Computed values

Task: estimate the GGA-PBEsol result for a substitutional niobium impurity at the vanadium site (Nb(V)) in VMo in Pm-3m (sublattice concentration 1/16).
Answer: electronic density of states near the Fermi level (within about 0.4 eV) 0.788 states/eV per atom

Q: What does PET-OMat-S (machine-learned potential) give for a substitutional indium impurity at the cadmium site (In(Cd)) (site 3 of 4) in Cd2SeTe in Cm (sublattice concentration 1/16)?
A: The substitution energy is 0.44 eV.

Q: What does r2SCAN+D3(BJ) give for a substitutional platinum impurity at the silicon site (Pt(Si)) in chalcopyrite MgSiAs2 (sublattice concentration 1/16)?
A: The total spin moment per cell is 2 μB and the maximum atom-resolved spin moment is 0.431 μB.

Q: What does r²SCAN give for Y2Sc2In2O in I4/mmm (remark: doubtful: the average over energy may be far from the value at the Fermi level itself, and can even change the other way)?
A: The electronic density of states near the Fermi level (within about 0.4 eV) is 0.508 states/eV per atom.

Q: What does GGA-PBEsol give for the (100) surface of In2GaP2Sb in I-4m2 (8.4 Å film)?
A: The IP is 4.54 eV.

Task: estimate the BLYP result for Sc3TiIr4(110) in P4/mmm (film thickness 4.4 Å) (remark: doubtful: it includes the strain energy of another functional's geometry).
Answer: surface energy per unit area 1.38 J/m2

Q: What does MACE-MPA-0 (machine-learned potential) give for Ag2Cu5(100) in I4/mmm (film thickness 4.1 Å)?
A: The surface energy per unit area is 1.22 J/m2.

Q: What does HSE give for a neutral tin vacancy defect (v(Sn)) (site 4 of 4) in Sn8GeSi7 in P-4 (supercell size: 32 atoms, reference: pure elements) (remark: doubtful: it includes the strain energy of another functional's geometry)?
A: The defect formation enthalpy ΔHf is 2.41 eV.

Q: What does r²SCAN give for the (100) surface of La2Ni2In in P4/mbm (3.8 Å film) (remark: doubtful)?
A: The work function φ is 2.39 eV.

Task: estimate the GGA-PBEsol result for TaIrAl in P-62m.
Answer: atomic volume 15.4 Å3/atom

Q: What does PBEsol+D3(BJ) give for Ge3Se4(010) in C2/m (film thickness 5.6 Å) (remark: doubtful: the gap is so narrow that the bands may be crossed or inverted)?
A: The calculated lowest direct band-gap energy E_dir is 0.114 eV.

Q: What does r2SCAN+SOC give for a substitutional platinum impurity at the ruthenium site (Pt(Ru)) in filled skutterudite LaRu4As12 (sublattice concentration 1/8)?
A: The electronic density of states near the Fermi level (within about 0.4 eV) is 0.124 states/eV per atom.